formula  case  functional  remark  result
OH-terminated amorphous SiO2 (4.1 OH nm⁻²)  etch step (*O)3SiF + H2(g) → (*O)2SiHF + *OH (H2 breaking the Si-O back bond), 1.45 nm² slab cell, reaction at the Si with starting bonds of 1.58 Å to F and 1.60, 1.61 and 1.63 Å to O, of which the 1.63 Å one is cleaved  r²SCAN+rVV10  one patch of a glass that a learned potential made; one site of one small amorphous model; the reference surface relaxed to a lower form; the surface is metastable, as it has a lower form  Si-H distance at the transition state (a bond that the reaction forms) 1.64 Å; O-H distance at the transition state (a bond that the reaction forms) 1.18 Å; H-H distance at the transition state (a bond that the reaction breaks) 1.09 Å; Si-O distance at the transition state (a bond that the reaction breaks) 1.89 Å; lower bound on the transition state's imaginary frequency 1206 cm-1
Si(111), with one H on each top Si atom  etch step (*Si)SiHF2 → *SiH + SiF2(g) (SiF2 leaving), 1.15 nm² cell  r²SCAN+rVV10  -  Si-H distance at the transition state (a bond that the reaction forms) 1.78 Å; Si-H distance at the transition state (a bond that the reaction breaks) 1.71 Å; Si-Si distance at the transition state (a bond that the reaction breaks) 2.34 Å; lower bound on the transition state's imaginary frequency 365 cm-1